V₃Ag₂ (space group I4/mmm, No. 139)
functional: HISS
density of states within about 0.2 eV of the Fermi level: 0.390 states/eV per atom

Ag7Ga (space group Pmmm)
functional: DFT (LDA)
density of states within about 0.2 eV of the Fermi level: 0.291 states/eV per atom

CoNi5Al (space group I4mm), on the lattice of CoCu5Al
functional: DFT-PBEsol
density of states within about 0.2 eV of the Fermi level: 1.352 states/eV per atom
spin polarisation near the Fermi level: -68.31 %
largest spin moment on one atom: 1.777 μB

Ir₃B₂ (space group Imma, No. 74)
functional: DFT-PBEsol
density of states within about 0.2 eV of the Fermi level: 0.353 states/eV per atom

Y₂Cu₂Ga (space group Cmmm, No. 65)
functional: WC
density of states within about 0.2 eV of the Fermi level: 0.706 states/eV per atom

V₅Se₂ (space group I4/mmm, No. 139), under +1.5% shear between [100] and [001]
functional: rVV10
density of states within about 0.2 eV of the Fermi level: 1.013 states/eV per atom
energy relative to the unstrained cell: 0.094 meV/atom
shear stress: 0.149 GPa

TiOCl, sheet
functional: DFT-PBEsol
density of states within about 0.2 eV of the Fermi level: 0.491 states/eV per atom

ZnY₂Pd₃ (space group P4/mmm, No. 123), under biaxial strain of +2% in the (001) plane, other dimensions fixed
functional: DFT-PBEsol
remark: doubtful: the k-mesh, or the interpolation on it, may be too coarse
density of states within about 0.2 eV of the Fermi level: 0.506 states/eV per atom
energy relative to the unstrained cell: 10.26 meV/atom
mean in-plane stress, positive in tension: 4.452 GPa

Mo₂CoAg (space group Pmm2, No. 25)
functional: r2SCAN-L
density of states within about 0.2 eV of the Fermi level: 0.884 states/eV per atom
mean Fermi velocity: 3.122 10⁵ m/s

ScNiCuAl (space group P3̄m1, No. 164)
functional: DFT-PBEsol
density of states within about 0.2 eV of the Fermi level: 0.615 states/eV per atom
shear modulus (Hill average): 57.70 GPa
Young's modulus (Hill average): 149.7 GPa
elastic constant C11: 221.1 GPa
elastic constant C12: 88.77 GPa
elastic constant C13: 76.48 GPa

Mo₂SnC (space group R3m, No. 160)
functional: MS2
density of states within about 0.2 eV of the Fermi level: 0.708 states/eV per atom
mean Fermi velocity: 3.979 10⁵ m/s

CoCuAl (space group I4mm)
functional: WC
density of states within about 0.2 eV of the Fermi level: 0.484 states/eV per atom
mean Fermi velocity: 3.879 10⁵ m/s